According to DFT-PBEsol, CaNi5 [#191] (on the lattice of CaZn5) has a net spin moment of 0.43 Bohr magnetons per atom. At the DFT-PBEsol level, R-diniobium pentoxide shows a volumetric mass density of 4.548 g/cm^3, an average nearest-neighbor distance ⟨dNN⟩ of 1.861 Å, a cell parameter a of 12.87 Å, a unit-cell parameter b of 3.818 Å, a unit-cell edge length c of 3.949 Å and a cell angle beta (conventional cell) of 90.65 degrees. When Nb2O5 (phase not stated) is measured, the density is 4.5 g/cm³. At the DFT-PBEsol level, ordered Ge0.4Sn0.6O2 [#65] (remark: doubtful: it includes the strain energy of another functional's geometry) shows a heat of formation of -1.53 eV per atom. At the rVV10 level, RePBr [#187] shows a cell parameter a of 3.248 Å, a unit-cell edge length c of 12.59 Å, a volumetric mass density of 8.580 g/cm^3 and an average nearest-neighbor distance ⟨dNN⟩ of 2.566 Å.